HfNbMn4 in F-43m was studied in r2SCAN, where its magnitude of ms(Nb) with SOC equals 0.59 μB and its magnitude of ms(Mn) with SOC equals 3.09 μB.
Within r2SCAN, LiCuNp2O2Te2 in P-4m2 is found to have a magnitude of ms(Np) with SOC of 3.21 μB.
Within r2SCAN, CoRuTe4 in P2_1/c is found to have a magnitude of ms(Co) with SOC of 1.20 μB and a total spin moment (SOC included) of 0.99 μB per formula unit.
Within r2SCAN+U, Fr2LiCrF6 in P-3m1 is found to have a magnitude of ms(Cr) with SOC of 2.40 μB and a total spin moment (SOC included) of 3.00 μB per formula unit.
Within r2SCAN+rVV10, Cs2LiEuI6 in Fm-3m is found to have a magnitude of ms(Eu) with SOC of 6.45 μB and a total spin moment (SOC included) of 6.15 μB per formula unit.
PbMnO(BO3) in Pnma was studied in r2SCAN+U, where its magnitude of ms(Mn) with SOC equals 3.33 μB and its total spin moment (SOC included) equals 4.00 μB per formula unit.
Within r2SCAN, CoIr3 in Pmmm is found to have a magnitude of ms(Co) with SOC of 1.85 μB.
PdNpCl6 in C2/m was studied in r2SCAN+rVV10, where its magnitude of ms(Np) with SOC equals 2.68 μB.
Within r2SCAN+U, K4UTa3O12 in Im-3m is found to have a magnitude of ms(U) with SOC of 0.82 μB.
Within r2SCAN, Ca2NiPt4Si3 in P-4m2 is found to have a magnitude of ms(Ni) with SOC of 0.19 μB and a total spin moment (SOC included) of 0.22 μB per formula unit.
Within r2SCAN, Na4Sc3US8 in R-3m is found to have a magnitude of ms(U) with SOC of 2.15 μB and a total spin moment (SOC included) of 2.87 μB per formula unit.
Within r2SCAN+U, KAg2NpBr8 in P-1 is found to have a magnitude of ms(Np) with SOC of 2.84 μB.
Fr2PuSe3 in C2/m was studied in r2SCAN+rVV10, where its magnitude of ms(Pu) with SOC equals 4.14 μB, its magnitude of ms(Se) with SOC equals 0.13 μB and its total spin moment (SOC included) equals 3.88 μB per formula unit.
ZnMn2Te4 in Fd-3m was studied in r2SCAN+rVV10, where its magnitude of ms(Mn) with SOC equals 4.10 μB and its total spin moment (SOC included) equals 8.05 μB per formula unit.
TlAgPu2Cl8 in P2/m was studied in r2SCAN+rVV10, where its magnitude of ms(Pu) with SOC equals 4.52 μB.
V4Pd5Pt4 in I4/m was studied in r2SCAN, where its magnitude of ms(V) with SOC equals 1.48 μB.